Calculated properties

1. rutile-type zirconia [No. 136], biaxial ε_∥ = +1%, (001) plane: HSE calculated band gap 5.12 eV [experimental value: ZrO2 (phase not stated): band gap 5.8 eV (gate oxide)]
2. Ba₂SrSO₆ [No. 225], P = 3 GPa: HSE calculated band gap 5.65 eV
3. MgSbTe2Br [C2/m]: HSE calculated band gap 1.84 eV
4. Bi₂Ge₂O₇ [No. 12], P = 12 GPa: GGA-PBEsol calculated band gap 2.03 eV